Calculated properties

pristine platinum (111) surface, one impact of a neutral 14.3 eV Xe atom, polar angle of incidence 45°, impact parameters of 0.88 Å and 1.29 Å with respect to two first-layer Pt atoms, surface temperature 0 K, depth counted downward from the top host atom by r2SCAN molecular dynamics (remark: one trajectory, not a mean) → nearest-neighbor distance of the projectile at t = 88.2 fs 1.96 angstrom, nearest-neighbor distance of the projectile at t = 96.3 fs 2.10 angstrom, nearest-neighbor distance of the projectile at t = 142.2 fs 3.02 angstrom, nearest-neighbor distance of the projectile at t = 185.2 fs 3.38 angstrom, nearest-neighbor distance of the projectile at t = 206.6 fs 3.73 angstrom, nearest-neighbor distance of the projectile at t = 249.8 fs 4.67 angstrom